Calculated properties

Crystal  Symmetry  System  Functional  Remark  Result
SnGeC3  R3m  -  LDA  -  atomic volume 12.0 A^3/atom
Ta2NbCrN4  P3m1  -0.75% biaxial strain in the (11-20) plane  PBE  -  unit-cell edge length a 3.139 Å; lattice parameter c 11.51 Å; density 9.439 g/cc; mean nearest-neighbor separation 1.948 Å; smallest first-neighbour distance of chromium 1.864 Å; longest Cr–X distance (X = first-shell neighbor) 1.935 Å
Li4MoFe3P4  Amm2  -  r2SCAN  doubtful: it includes the strain energy of another functional's geometry  formation energy -0.57 eV/atom
Cu2NbN2Br  P-6m2  +1.5% biaxial strain in the (10-10) plane  PET-MAD-S 1.6 (machine-learned potential)  -  ΔE vs. the undeformed cell 3.053 meV atom⁻¹; direction-averaged in-plane stress σ_ip (positive for tension) 4.127 GPa
Sn3SiGe2  Imm2  ε_biax = +2% in the (001) plane  GFN1-xTB (tight binding)  -  atomic volume 28.4 A^3/atom
Sb2Te3  -  two-dimensional crystal  HSE06@PBE  -  calculated direct band gap 1.191 eV
Ti4Pt3NiSi8  Pm  +1% uniaxial strain along [001]  PBE  -  unit-cell edge length a 5.776 Å; b-axis lattice constant 3.613 Å; lattice parameter c 11.84 Å; density 7.146 g/cc; mean nearest-neighbor separation 2.445 Å; smallest first-neighbour distance of platinum 2.411 Å
MgZnF4  Cmmm  +1.6% uniaxial strain along [010]  PET-MAD-S 1.6 (machine-learned potential)  without LO-TO splitting  maximum zone-center phonon frequency (no LO-TO splitting) 514 cm-1
Sn2LaTaO6  C2/m  -  SevenNet-0 (machine-learned potential)  -  atomic volume 15.9 A^3/atom
CaFe2Al2O7  R-3c  -  r2SCAN  -  calculated k-mesh bandgap (can be wider than the actual bandgap, values under 0.1 eV given as 0) 2.82 eV
Pb2ZrTiO6  P4mm  -3% [110] uniaxial strain, lateral dimensions fixed  PBEsol  without LO-TO splitting  maximum zone-center phonon frequency (no LO-TO splitting) 789 cm-1
GeSc2Se2Te2  I-4m2  ε_biax = +1.6% in the (001) plane  PET-OMat-S (machine-learned potential)  -  atomic volume 27.7 A^3/atom
Mn2Fe5  R-3m  -  PBE  doubtful  formation energy 0.13 eV/atom
Sn5Pb7Si4  P3m1  -  PBEsol  -  density 6.807 g/cc; mean nearest-neighbor separation 2.724 Å; unit-cell edge length a 4.479 Å; lattice parameter c 30.27 Å; average distance from the Pb site to its 4 nearest neighbors 2.849 Å
Ge2SSe  R-3m  -  SevenNet-l3i5 (machine-learned potential)  -  arithmetic mean of the Voigt and Reuss shear moduli 31.63 GPa; modulus of elasticity (Hill average) 79.53 GPa; elastic constant C11 96.58 GPa; elastic constant C12 30.35 GPa; elastic constant C13 40.21 GPa; elastic constant C33 77.49 GPa
BaTiO3  Amm2  +1% biaxial strain in the (100) plane  PBEsol  -  ΔE vs. the undeformed cell 1.114 meV atom⁻¹; direction-averaged in-plane stress σ_ip (positive for tension) 1.583 GPa